When BaPbHgO2Br2 (Cm) is calculated with HLE17 (remark: doubtful), the hole mass (harmonic mean over directions) is 3.505 m_e.
We ran rev-vdW-DF2 on SnC2N2Se2 (P-1) (at 2 GPa) (remark: doubtful) and found that its hole mass (harmonic mean over directions) is 0.812 m_e.
We ran HSE06+D3 on C6H8O4 (#1) ((010) plane strained biaxially by +3.6%) (remark: doubtful) and found that its hole mass (harmonic mean over directions) is 4.549 m_e.
When GaAlS2Te (#25) is calculated with TM, the hole mass (harmonic mean over directions) is 2.019 m_e.
When SnGeSi4N8 (#6) is calculated with GFN1-xTB (tight binding), the hole mass (harmonic mean over directions) is 2.424 m_e, the shear modulus (Hill average) is 65.70 GPa, the Young's modulus (Hill average) is 170.8 GPa, the Poisson's ratio (Hill average) is 0.300 and the Vickers hardness (empirical estimate) is 9.920 GPa.
We ran LDA on Cu6SrF8 (#148) and found that its hole mass (harmonic mean over directions) is 5.865 m_e.
When trigonal elemental selenium (#152) (uniaxial [11-20] strain of +4.5%, laterally clamped) is calculated with MS2 (remark: doubtful), the hole mass (harmonic mean over directions) is 0.443 m_e. In the lab, unstrained Se (trigonal, P3121) shows a hole mass of 1.4 m_e (density-of-states).
We ran BEEF-vdW on strontium metatantalate (#12) ((100) plane strained biaxially by +1%) (remark: doubtful) and found that its hole mass (harmonic mean over directions) is 1.448 m_e.
We ran PBEsol on strontium nickel tungstate (#87) (uniaxial [001] strain of +2%, laterally clamped) (remark: doubtful) and found that its hole mass (harmonic mean over directions) is 0.779 m_e.
We ran BEEF-vdW on AuTlSe (#63) (lattice fixed to that of KAuSe) (remark: doubtful) and found that its hole mass (harmonic mean over directions) is 0.610 m_e.
When Ba2SbTaO6 (R-3) (at 6 GPa) is calculated with r2SCAN (remark: doubtful), the hole mass (harmonic mean over directions) is 0.323 m_e.
We ran PBEsol on 1:2 ordered perovskite barium magnesium tantalum oxide (external pressure of 3 GPa) (remark: doubtful) and found that its hole mass (harmonic mean over directions) is 1.242 m_e.
When pyrite-type platinum dinitride is calculated with r2SCAN+D3(BJ)+SOC, the hole mass (harmonic mean over directions) is 0.314 m_e.
When carbon dioxide (#136) (external pressure of 2 GPa) is calculated with LDA (remark: doubtful), the hole mass (harmonic mean over directions) is 2.193 m_e.
When GeS2 (P42/nmc) (at 1 GPa) is calculated with r2SCAN, the hole mass (harmonic mean over directions) is 1.093 m_e.
We ran r2SCAN on SrMg2Te3 (P-3m1) and found that its hole mass (harmonic mean over directions) is 0.339 m_e and its median energy of the optical transitions is 5.016 eV.